First-principles data

Task: estimate the HSE06 result for RuAlGa [Fdd2] (remark: doubtful: two programs disagree under PBEsol).
Answer: energy of mixing from RuAl2 and RuGa2 in the Fddd structure -17.26 meV/atom

Q: What does r2SCAN give for Sn3Ge2SiN8 [R3m]?
A: The lattice constant a is 6.060 Å and the lattice constant c is 14.82 Å.

Q: What does HSE06 give for the (001) surface plane of MnGaGe [I4/mmm] (11.5 Å thick film) (remark: doubtful: it includes the strain energy of another functional's geometry)?
A: The surface energy is 0.78 J/m².

Task: estimate the r2SCAN+rVV10 result for MoOCl₄ [I4].
Answer: density 3.080 g/cm³, mean distance to the nearest neighbour 2.094 Å and mean distance from Cl to its nearest neighbour 2.293 Å

Q: What does HSE06 give for the (110) surface plane of ordered PbSnS₀.₅Se₁.₅ [P4mm] (11.9 Å thick film)?
A: The ionization energy is 4.35 eV.

Task: estimate the SevenNet-l3i5 (machine-learned potential) result for a neutral Sb-on-As antisite in Al₆P₃AsSb₂ [P3m1] (relative to the pure elements, supercell of 48 atoms).
Answer: formation energy 0.94 eV

Task: estimate the r2SCAN+SOC result for Ca₄AgCuN₂ [Amm2] (remark: doubtful: it includes the strain energy of another functional's geometry).
Answer: formation energy -0.63 eV per atom

Q: What does LDA (VWN) give for a Pd dopant on a Pt site (next to 3 Ge, 5 Pt and 2 Si) in ordered Pt₃Ge₁.₅Si₀.₅ [C2/m] (site fraction 1/18)?
A: The density of states within about 0.4 eV of the Fermi level is 0.360 states/eV per atom.

Task: estimate the r2SCAN result for the (0001) surface of Pt3AuSb8 [R-3] (7.5 Å film).
Answer: mean distance to the nearest neighbour 2.662 Å, distance between the film's outermost nuclei 6.468 Å and shortest distance between two atoms 2.626 Å

Q: What does r2SCAN give for TaReSi [P31m]?
A: The lattice constant a is 6.830 Å and the lattice constant c is 3.283 Å.

Task: estimate the PBEsol result for Ni substituting for Ga in Mo2Ga2C [P63/mmc] (1 in 16).
Answer: density of states within about 0.4 eV of the Fermi level 0.494 states/eV per atom

Q: What does PBEsol give for a neutral P vacancy (site 3 of 3) in Ca2Cu6P5 [I4/mmm] (26-atom cell, from the pure elements)?
A: The formation energy is 1.69 eV.

Q: What does r2SCAN+SOC give for the (001) surface plane of TiTaSb [I4/mmm] (14.3 Å thick film)?
A: The work function is 3.51 eV.

Task: estimate the HISS result for the (110) surface plane of NbW₅Mo₄ [P4/mmm] (6.7 Å thick film).
Answer: calculated band gap 0.00 eV

Q: What does EAM (force field) give for the (100) surface plane of Zr₄CoPt [I422] (9.7 Å thick film)?
A: The surface energy is 1.73 J/m².

Q: What does r2SCAN give for a Ga dopant on a Zn site in BaIrNiZn [R3m] (site fraction 1/8)?
A: The density of states within about 0.4 eV of the Fermi level is 0.615 states/eV per atom.

Q: What does PBEsol give for Ru substituting for Fe in Ni3Fe [P63/mmc] (1 in 6)?
A: The lattice constant a is 4.959 Å, the lattice constant c is 4.029 Å, the mean distance from the doped site to its 12 nearest neighbours is 2.494 Å and the change in volume per atom is 1.177 %.

Task: estimate the PBEsol result for Li₂SnS₂O [P1].
Answer: electron effective mass 0.39 electron masses

Q: What does r2SCAN give for MgPb₄Se₅ [C2/m]?
A: The formation energy is -0.81 eV per atom.

Q: What does r2SCAN give for the (100) surface of ScBiO3 [Pnma] (5.8 Å film)?
A: The surface energy is 0.88 J/m².

Task: estimate the HISS result for the (110) surface plane of Ta₂Ru₃IrAl₂ [P4mm] (8.7 Å thick film).
Answer: density of states within about 0.2 eV of the Fermi level 0.301 states/eV per atom

Task: estimate the r2SCAN+D3(BJ) result for NbWSSe₃ [Pmn2₁].
Answer: lattice constant a 3.353 Å, lattice constant b 5.802 Å, lattice constant c 12.72 Å, density 7.323 g/cm³, mean distance to the nearest neighbour 2.475 Å and mean spacing of the layers 6.361 Å

Q: What does PBEsol give for Ni₂AuIn₄ [R-3m]?
A: The density of states within about 0.2 eV of the Fermi level is 0.471 states/eV per atom, the shear modulus (Hill average) is 28.63 GPa, the Young's modulus (Hill average) is 78.09 GPa, the elastic constant C11 is 118.7 GPa, the elastic constant C12 is 82.20 GPa and the elastic constant C13 is 79.71 GPa.

Task: estimate the PET-OMat-S (machine-learned potential) result for the (100) surface plane of TaNb₂Si₂ [P4/mbm] (13.4 Å thick film).
Answer: surface energy 2.44 J/m²

Task: estimate the r2SCAN result for a neutral Co-on-Nb antisite (next to 5 Al, 7 Co and 4 Nb) in NbCoAl [Amm2] (periodic cell with 36 atoms) (remark: doubtful).
Answer: density of states within about 0.4 eV of the Fermi level 0.788 states/eV per atom, spin polarisation near the Fermi level -19.13 %, net spin moment of the cell 10.45 μB and largest spin moment on one atom 1.693 μB

Q: What does r2SCAN give for Zr₃Ti₃Sn₂Pb [P-62m]?
A: The lattice constant a is 7.533 Å, the lattice constant c is 3.864 Å, the density is 7.537 g/cm³, the mean distance to the nearest neighbour is 2.851 Å and the mean distance from Ti to its 4 nearest neighbours is 2.790 Å.

Q: What does PBEsol+DMFT give for the (010) surface plane of PdIrTe₃ [Cmc2₁] (10.4 Å thick film)?
A: The largest lasting moment of a d shell in the paramagnet is 0.032 μB, the largest instantaneous moment of a d shell is 0.721 μB and the mass enhancement of the quasiparticles is 1.010.

Q: What does PBEsol give for IrCu₃ [R-3m]?
A: The lowest optical phonon at the zone centre (negative if imaginary) is 73.56 cm⁻¹.

Task: estimate the r2SCAN+D3(BJ)-ATM+SOC result for a neutral native Zr interstitial in ZrBi [P2₁3] (Zr-rich case, periodic cell with 32 atoms) (remark: doubtful: it includes the strain energy of another functional's geometry).
Answer: formation energy 4.09 eV

Q: What does PBEsol+DMFT give for the (001) surface of Cu2RhSe4 [P2/m] (17.1 Å film)?
A: The largest lasting moment of a d shell in the paramagnet is 0.035 μB, the largest instantaneous moment of a d shell is 1.189 μB and the mass enhancement of the quasiparticles is 1.014.

Q: What does HISS give for the (110) surface plane of ordered Mg₀.₅Zn₀.₅S [I-42d] (5.9 Å thick film)?
A: The calculated band gap is 4.43 eV.

Q: What does PET-OMat-S (machine-learned potential) give for V₄CrCo [P4/mmm]?
A: The formation energy is -0.09 eV per atom.